DFT results

Task: estimate the r2SCAN with semicore states result for an In atom (bonded to 6 O at 2.05 to 2.43 Å) (the lower in coupling of 2 such) in amorphous InGaZnO4 (cooled at 3 K/ps) (defect-free, quenched sample 4) (remark: such values missed their lab check, which had only other elements; a learned potential made the glass; the sign means little, as η is near 1).
Answer: C_Q(¹¹⁵In) -350 MHz